r2SCAN + transition-state theory predicts that oxygen vacancy in amorphous indium–zinc oxide (In:Zn atomic ratio 1:5) (150-atom supercell, sample 4) (remark: a learned potential made the glass; not checked against measurements; the highest saddle's energy is only estimated) has a log10 of the defect diffusion coefficient in cm²/s for charge state +2 at 100 °C of -16.4, a log10 of the defect diffusion coefficient in cm²/s for charge state +2 at 200 °C of -13.2, a log10 of the defect diffusion coefficient in cm²/s for charge state +2 at 300 °C of -11.2 and a log10 of the defect diffusion coefficient in cm²/s for charge state +2 at 400 °C of -9.8. DD-PBE0 + transition-state theory with r2SCAN prefactors gives interstitial H in amorphous In-Ga-Zn oxide (In:Ga:Zn = 2:3:1) (174-atom sample no. 8) (remark: a learned potential made the glass; the activation energy is too high, to judge by measurements; the highest saddle's energy is only estimated) a log₁₀ D_eff (cm² s⁻¹) at 300 °C, accounting for trapping in charge state -1, with the Fermi level at the conduction-band minimum of -12.9 and a log₁₀ D_eff (cm² s⁻¹) at 400 °C, accounting for trapping in charge state -1, with the Fermi level at the conduction-band minimum of -11.2. DD-PBE0 + transition-state theory with r2SCAN prefactors predicts that H_i defect in amorphous Ga-Zn oxide, cation ratio Ga:Zn = 5:1 (174-atom supercell, sample 2) (remark: a learned potential made the glass; the activation energy is too high, to judge by measurements) has a log10 of the defect diffusion coefficient in cm²/s for charge state +1 at 100 °C of -14.3, a log10 of the defect diffusion coefficient in cm²/s for charge state +1 at 200 °C of -11.8, a log10 of the defect diffusion coefficient in cm²/s for charge state +1 at 300 °C of -10.2 and a log10 of the defect diffusion coefficient in cm²/s for charge state +1 at 400 °C of -9.1. DD-PBE0 + transition-state theory with r2SCAN prefactors gives missing oxygen atom in amorphous In-Ga-Zn oxide with In, Ga and Zn in the atomic ratio 1:4:1 (174-atom supercell, sample 6) (remark: a learned potential made the glass; not checked against measurements; the highest saddle's energy is only estimated) a log10 of the defect diffusion coefficient in cm²/s for charge state +2 at 100 °C of -24.9, a log10 of the defect diffusion coefficient in cm²/s for charge state +2 at 200 °C of -20.0, a log10 of the defect diffusion coefficient in cm²/s for charge state +2 at 300 °C of -16.8 and a log10 of the defect diffusion coefficient in cm²/s for charge state +2 at 400 °C of -14.5. HISS + transition-state theory with r2SCAN prefactors predicts that H_i defect in amorphous In-Zn oxide, cation ratio In:Zn = 1:3 (153-atom supercell, sample 2) (remark: a learned potential made the glass; the activation energy is too high, to judge by measurements) has a log10 of the defect diffusion coefficient in cm²/s for charge state +1 at 100 °C of -21.3, a log10 of the defect diffusion coefficient in cm²/s for charge state +1 at 200 °C of -16.9, a log10 of the defect diffusion coefficient in cm²/s for charge state +1 at 300 °C of -14.0 and a log10 of the defect diffusion coefficient in cm²/s for charge state +1 at 400 °C of -12.0. HSE06 + transition-state theory with r2SCAN prefactors predicts that O vacancy in low-density a-InGaZnO4 (density 5.24 g/cm³) (168-atom supercell, sample 5) (remark: a learned potential made the glass; not checked against measurements; corrected for the glass's own relaxation) has a log10 of the defect diffusion coefficient in cm²/s for charge state +2 at 100 °C of -28.1, a log10 of the defect diffusion coefficient in cm²/s for charge state +2 at 200 °C of -22.1, a log10 of the defect diffusion coefficient in cm²/s for charge state +2 at 300 °C of -18.2 and a log10 of the defect diffusion coefficient in cm²/s for charge state +2 at 400 °C of -15.5. HSE06 (relaxed in HSE06) + transition-state theory with r2SCAN prefactors predicts that missing oxygen atom in amorphous In-Ga-Zn oxide with In, Ga and Zn in the atomic ratio 4:2:3 (168-atom supercell, sample 3) (remark: a learned potential made the glass; not checked against measurements; corrected for the glass's own relaxation) has a log10 of the defect diffusion coefficient in cm²/s for charge state +2 at 100 °C of -22.8, a log10 of the defect diffusion coefficient in cm²/s for charge state +2 at 200 °C of -18.0, a log10 of the defect diffusion coefficient in cm²/s for charge state +2 at 300 °C of -14.8 and a log10 of the defect diffusion coefficient in cm²/s for charge state +2 at 400 °C of -12.6. HISS + transition-state theory with r2SCAN prefactors gives oxygen vacancy in amorphous indium–zinc oxide (In:Zn atomic ratio 2:1) (168-atom supercell, sample 3) (remark: a learned potential made the glass; not checked against measurements; the highest saddle's energy is only estimated; corrected for the glass's own relaxation; a lower path may be missing) a log10 of the defect diffusion coefficient in cm²/s for charge state +2 at 100 °C of -18.6, a log10 of the defect diffusion coefficient in cm²/s for charge state +2 at 200 °C of -14.9, a log10 of the defect diffusion coefficient in cm²/s for charge state +2 at 300 °C of -12.5 and a log10 of the defect diffusion coefficient in cm²/s for charge state +2 at 400 °C of -10.7. HSE06 (relaxed in HSE06) + transition-state theory with r2SCAN prefactors predicts that O-vacancy defect in amorphous In2O3 (average over samples) (remark: a learned potential made the glass; not checked against measurements) has a log10 of the defect diffusion coefficient in cm²/s for charge state +2 at 100 °C of -16.6, a log10 of the defect diffusion coefficient in cm²/s for charge state +2 at 200 °C of -13.4, a log10 of the defect diffusion coefficient in cm²/s for charge state +2 at 300 °C of -11.3 and a log10 of the defect diffusion coefficient in cm²/s for charge state +2 at 400 °C of -9.8. HISS + transition-state theory with r2SCAN prefactors gives interstitial H in amorphous In-Ga-Zn oxide (In:Ga:Zn = 4:1:1) (174-atom sample no. 1) (remark: a learned potential made the glass; the activation energy is too high, to judge by measurements) a log10 of the defect diffusion coefficient in cm²/s for charge state +1 at 100 °C of -24.8, a log10 of the defect diffusion coefficient in cm²/s for charge state +1 at 200 °C of -19.7, a log10 of the defect diffusion coefficient in cm²/s for charge state +1 at 300 °C of -16.3 and a log10 of the defect diffusion coefficient in cm²/s for charge state +1 at 400 °C of -14.0. HISS + transition-state theory with r2SCAN prefactors gives H_i in a-In-Ga-Zn-O (In:Ga:Zn = 1:2:1) (171-atom supercell, sample 8) (remark: a learned potential made the glass; the activation energy is too high, to judge by measurements; the highest saddle's energy is only estimated) a log10 of the defect diffusion coefficient in cm²/s for charge state +1 at 100 °C of -24.1, a log10 of the defect diffusion coefficient in cm²/s for charge state +1 at 200 °C of -19.2, a log10 of the defect diffusion coefficient in cm²/s for charge state +1 at 300 °C of -16.0 and a log10 of the defect diffusion coefficient in cm²/s for charge state +1 at 400 °C of -13.7. DD-PBE0 + transition-state theory with r2SCAN prefactors predicts that H_i defect in amorphous In-Zn oxide, cation ratio In:Zn = 1:1 (162-atom supercell, sample 3) (remark: a learned potential made the glass; the activation energy is too high, to judge by measurements) has a log10 of the defect diffusion coefficient in cm²/s for charge state +1 at 100 °C of -15.4, a log10 of the defect diffusion coefficient in cm²/s for charge state +1 at 200 °C of -12.4, a log10 of the defect diffusion coefficient in cm²/s for charge state +1 at 300 °C of -10.5 and a log10 of the defect diffusion coefficient in cm²/s for charge state +1 at 400 °C of -9.1. r2SCAN + transition-state theory gives H_i defect in amorphous In-W oxide, cation ratio In:W = 14:1 (156-atom supercell, sample 1) (remark: a learned potential made the glass; the activation energy is too high, to judge by measurements) a log10 of the defect diffusion coefficient in cm²/s for charge state +1 at 100 °C of -19.5, a log10 of the defect diffusion coefficient in cm²/s for charge state +1 at 200 °C of -15.7, a log10 of the defect diffusion coefficient in cm²/s for charge state +1 at 300 °C of -13.3 and a log10 of the defect diffusion coefficient in cm²/s for charge state +1 at 400 °C of -11.5. DD-PBE0 + transition-state theory with r2SCAN prefactors predicts that an O vacancy in amorphous In-Ga-Zn oxide (In:Ga:Zn = 10:1:1) (mean over samples) (remark: a learned potential made the glass; not checked against measurements) has a log10 of the defect diffusion coefficient in cm²/s for charge state +2 at 100 °C of -18.9, a log10 of the defect diffusion coefficient in cm²/s for charge state +2 at 200 °C of -15.3, a log10 of the defect diffusion coefficient in cm²/s for charge state +2 at 300 °C of -13.0 and a log10 of the defect diffusion coefficient in cm²/s for charge state +2 at 400 °C of -11.3. HSE06 + transition-state theory with r2SCAN prefactors gives an O vacancy in amorphous In-Ga-Zn oxide (In:Ga:Zn = 1:3:2) (168-atom sample no. 1) (remark: a learned potential made the glass; not checked against measurements; corrected for the glass's own relaxation) a log10 of the defect diffusion coefficient in cm²/s for charge state +2 at 100 °C of -23.5, a log10 of the defect diffusion coefficient in cm²/s for charge state +2 at 200 °C of -18.8, a log10 of the defect diffusion coefficient in cm²/s for charge state +2 at 300 °C of -15.8 and a log10 of the defect diffusion coefficient in cm²/s for charge state +2 at 400 °C of -13.7. DD-PBE0 + transition-state theory with r2SCAN prefactors gives missing oxygen atom in amorphous In-Ga-Zn oxide with In, Ga and Zn in the atomic ratio 1:1:2 (162-atom supercell, sample 5) (remark: a learned potential made the glass; not checked against measurements) a log10 of the defect diffusion coefficient in cm²/s for charge state +2 at 100 °C of -18.7, a log10 of the defect diffusion coefficient in cm²/s for charge state +2 at 200 °C of -15.1, a log10 of the defect diffusion coefficient in cm²/s for charge state +2 at 300 °C of -12.7 and a log10 of the defect diffusion coefficient in cm²/s for charge state +2 at 400 °C of -11.1. HSE06 (relaxed in HSE06) + transition-state theory with r2SCAN prefactors predicts that oxygen vacancy in amorphous gallium–zinc oxide (Ga:Zn atomic ratio 1:1) (162-atom supercell, sample 3) (remark: a learned potential made the glass; not checked against measurements) has a log10 of the defect diffusion coefficient in cm²/s for charge state +2 at 100 °C of -21.3, a log10 of the defect diffusion coefficient in cm²/s for charge state +2 at 200 °C of -16.7, a log10 of the defect diffusion coefficient in cm²/s for charge state +2 at 300 °C of -13.8 and a log10 of the defect diffusion coefficient in cm²/s for charge state +2 at 400 °C of -11.7. HSE06 + transition-state theory with r2SCAN prefactors gives H_i in a-In-Ga-Zn-O (In:Ga:Zn = 2:2:1) (168-atom supercell, sample 6) (remark: a learned potential made the glass; the activation energy is too high, to judge by measurements; corrected for the glass's own relaxation) a log10 of the defect diffusion coefficient in cm²/s for charge state +1 at 100 °C of -18.6, a log10 of the defect diffusion coefficient in cm²/s for charge state +1 at 200 °C of -15.0, a log10 of the defect diffusion coefficient in cm²/s for charge state +1 at 300 °C of -12.6 and a log10 of the defect diffusion coefficient in cm²/s for charge state +1 at 400 °C of -10.9. HSE06 (relaxed in HSE06) + transition-state theory with r2SCAN prefactors predicts that oxygen vacancy in amorphous indium–zinc oxide (In:Zn atomic ratio 1:2) (156-atom supercell, sample 6) (remark: a learned potential made the glass; not checked against measurements; the highest saddle's energy is only estimated) has a log10 of the defect diffusion coefficient in cm²/s for charge state +2 at 100 °C of -17.7, a log10 of the defect diffusion coefficient in cm²/s for charge state +2 at 200 °C of -14.0, a log10 of the defect diffusion coefficient in cm²/s for charge state +2 at 300 °C of -11.7 and a log10 of the defect diffusion coefficient in cm²/s for charge state +2 at 400 °C of -10.2. DD-PBE0 + transition-state theory with r2SCAN prefactors predicts that an O vacancy in amorphous In-Ga-Zn oxide (In:Ga:Zn = 3:2:1) (mean over samples) (remark: a learned potential made the glass; not checked against measurements) has a log10 of the defect diffusion coefficient in cm²/s for charge state +2 at 100 °C of -19.7, a log10 of the defect diffusion coefficient in cm²/s for charge state +2 at 200 °C of -15.8, a log10 of the defect diffusion coefficient in cm²/s for charge state +2 at 300 °C of -13.2 and a log10 of the defect diffusion coefficient in cm²/s for charge state +2 at 400 °C of -11.4. DD-PBE0 + transition-state theory with r2SCAN prefactors predicts that H_i defect in amorphous In-Ga oxide, cation ratio In:Ga = 2:1 (average over samples) (remark: a learned potential made the glass; the activation energy is too high, to judge by measurements) has a log₁₀ D_eff (cm² s⁻¹) at 100 °C, accounting for trapping in charge state -1, with the Fermi level at the conduction-band minimum of -19.0, a log₁₀ D_eff (cm² s⁻¹) at 200 °C, accounting for trapping in charge state -1, with the Fermi level at the conduction-band minimum of -15.3, a log₁₀ D_eff (cm² s⁻¹) at 300 °C, accounting for trapping in charge state -1, with the Fermi level at the conduction-band minimum of -12.8 and a log₁₀ D_eff (cm² s⁻¹) at 400 °C, accounting for trapping in charge state -1, with the Fermi level at the conduction-band minimum of -11.1. HSE06 + transition-state theory with r2SCAN prefactors predicts that missing oxygen atom in amorphous In-Ga-Zn oxide with In, Ga and Zn in the atomic ratio 2:1:1 (average over samples) (remark: a learned potential made the glass; not checked against measurements) has a log10 of the defect diffusion coefficient in cm²/s for charge state +2 at 100 °C of -18.9, a log10 of the defect diffusion coefficient in cm²/s for charge state +2 at 200 °C of -15.2, a log10 of the defect diffusion coefficient in cm²/s for charge state +2 at 300 °C of -12.9 and a log10 of the defect diffusion coefficient in cm²/s for charge state +2 at 400 °C of -11.2. HSE06 (relaxed in HSE06) + transition-state theory with r2SCAN prefactors predicts that H_i defect in amorphous Ga-Zn oxide, cation ratio Ga:Zn = 1:2 (156-atom supercell, sample 5) (remark: a learned potential made the glass; the activation energy is too high, to judge by measurements) has a log₁₀ D_eff (cm² s⁻¹) at 100 °C, accounting for trapping in charge state -1, with the Fermi level at the conduction-band minimum of -20.3, a log₁₀ D_eff (cm² s⁻¹) at 200 °C, accounting for trapping in charge state -1, with the Fermi level at the conduction-band minimum of -16.4, a log₁₀ D_eff (cm² s⁻¹) at 300 °C, accounting for trapping in charge state -1, with the Fermi level at the conduction-band minimum of -13.9 and a log₁₀ D_eff (cm² s⁻¹) at 400 °C, accounting for trapping in charge state -1, with the Fermi level at the conduction-band minimum of -12.1. HISS + transition-state theory with r2SCAN prefactors predicts that H_i defect in amorphous In-Ga oxide, cation ratio In:Ga = 1:1 (average over samples) (remark: a learned potential made the glass; the activation energy is too high, to judge by measurements) has a log10 of the defect diffusion coefficient in cm²/s for charge state +1 at 100 °C of -21.9, a log10 of the defect diffusion coefficient in cm²/s for charge state +1 at 200 °C of -17.4, a log10 of the defect diffusion coefficient in cm²/s for charge state +1 at 300 °C of -14.5 and a log10 of the defect diffusion coefficient in cm²/s for charge state +1 at 400 °C of -12.5. HISS + transition-state theory with r2SCAN prefactors predicts that oxygen vacancy in amorphous gallium–zinc oxide (Ga:Zn atomic ratio 2:1) (168-atom supercell, sample 3) (remark: a learned potential made the glass; not checked against measurements) has a log10 of the defect diffusion coefficient in cm²/s for charge state +2 at 100 °C of -26.2, a log10 of the defect diffusion coefficient in cm²/s for charge state +2 at 200 °C of -20.8, a log10 of the defect diffusion coefficient in cm²/s for charge state +2 at 300 °C of -17.3 and a log10 of the defect diffusion coefficient in cm²/s for charge state +2 at 400 °C of -14.8. HSE06 (relaxed in HSE06) + transition-state theory with r2SCAN prefactors gives missing oxygen atom in amorphous In-Ga-Zn oxide with In, Ga and Zn in the atomic ratio 5:1:6 (162-atom supercell, sample 2) (remark: a learned potential made the glass; not checked against measurements; corrected for the glass's own relaxation) a log₁₀ D_eff (cm² s⁻¹) at 300 °C, accounting for trapping in charge state 0, with the Fermi level at the conduction-band minimum of -13.5 and a log₁₀ D_eff (cm² s⁻¹) at 400 °C, accounting for trapping in charge state 0, with the Fermi level at the conduction-band minimum of -11.5. HSE06 + transition-state theory with r2SCAN prefactors predicts that missing oxygen atom in amorphous In-Ga-Zn oxide with In, Ga and Zn in the atomic ratio 1:3:6 (154-atom supercell, sample 8) (remark: a learned potential made the glass; not checked against measurements) has a log₁₀ D_eff (cm² s⁻¹) at 100 °C, accounting for trapping in charge state 0, with the Fermi level at the conduction-band minimum of -16.7, a log₁₀ D_eff (cm² s⁻¹) at 200 °C, accounting for trapping in charge state 0, with the Fermi level at the conduction-band minimum of -13.6, a log₁₀ D_eff (cm² s⁻¹) at 300 °C, accounting for trapping in charge state 0, with the Fermi level at the conduction-band minimum of -11.5 and a log₁₀ D_eff (cm² s⁻¹) at 400 °C, accounting for trapping in charge state 0, with the Fermi level at the conduction-band minimum of -10.0. HISS + transition-state theory with r2SCAN prefactors predicts that H_i defect in amorphous In-Ga oxide, cation ratio In:Ga = 1:5 (180-atom supercell, sample 5) (remark: a learned potential made the glass; the activation energy is too high, to judge by measurements) has a log10 of the defect diffusion coefficient in cm²/s for charge state +1 at 100 °C of -20.0, a log10 of the defect diffusion coefficient in cm²/s for charge state +1 at 200 °C of -15.9, a log10 of the defect diffusion coefficient in cm²/s for charge state +1 at 300 °C of -13.2 and a log10 of the defect diffusion coefficient in cm²/s for charge state +1 at 400 °C of -11.4. DD-PBE0 + transition-state theory with r2SCAN prefactors gives an O vacancy in amorphous In-Ga-Zn oxide (In:Ga:Zn = 5:1:3) (168-atom sample no. 2) (remark: a learned potential made the glass; not checked against measurements; the highest saddle's energy is only estimated; corrected for the glass's own relaxation) a log10 of the defect diffusion coefficient in cm²/s for charge state +2 at 100 °C of -18.0, a log10 of the defect diffusion coefficient in cm²/s for charge state +2 at 200 °C of -14.7, a log10 of the defect diffusion coefficient in cm²/s for charge state +2 at 300 °C of -12.6 and a log10 of the defect diffusion coefficient in cm²/s for charge state +2 at 400 °C of -11.1. HSE06 (relaxed in HSE06) + transition-state theory with r2SCAN prefactors gives H_i in a-In-Ga-Zn-O (In:Ga:Zn = 2:1:3) (162-atom supercell, sample 7) (remark: a learned potential made the glass; the activation energy is too high, to judge by measurements) a log10 of the defect diffusion coefficient in cm²/s for charge state +1 at 100 °C of -18.1, a log10 of the defect diffusion coefficient in cm²/s for charge state +1 at 200 °C of -14.6, a log10 of the defect diffusion coefficient in cm²/s for charge state +1 at 300 °C of -12.3 and a log10 of the defect diffusion coefficient in cm²/s for charge state +1 at 400 °C of -10.7. DD-PBE0 + transition-state theory with r2SCAN prefactors gives oxygen vacancy in amorphous indium–gallium oxide (In:Ga atomic ratio 1:2) (average over samples) (remark: a learned potential made the glass; not checked against measurements) a log₁₀ D_eff (cm² s⁻¹) at 100 °C, accounting for trapping in charge state 0, with the Fermi level at the conduction-band minimum of -29.1, a log₁₀ D_eff (cm² s⁻¹) at 200 °C, accounting for trapping in charge state 0, with the Fermi level at the conduction-band minimum of -23.0, a log₁₀ D_eff (cm² s⁻¹) at 300 °C, accounting for trapping in charge state 0, with the Fermi level at the conduction-band minimum of -19.0 and a log₁₀ D_eff (cm² s⁻¹) at 400 °C, accounting for trapping in charge state 0, with the Fermi level at the conduction-band minimum of -16.2. DD-PBE0 + transition-state theory with r2SCAN prefactors gives H_i defect in amorphous In-Zn oxide, cation ratio In:Zn = 5:1 (average over samples) (remark: a learned potential made the glass; the activation energy is too high, to judge by measurements) a log10 of the defect diffusion coefficient in cm²/s for charge state +1 at 100 °C of -17.4, a log10 of the defect diffusion coefficient in cm²/s for charge state +1 at 200 °C of -14.0, a log10 of the defect diffusion coefficient in cm²/s for charge state +1 at 300 °C of -11.9 and a log10 of the defect diffusion coefficient in cm²/s for charge state +1 at 400 °C of -10.3.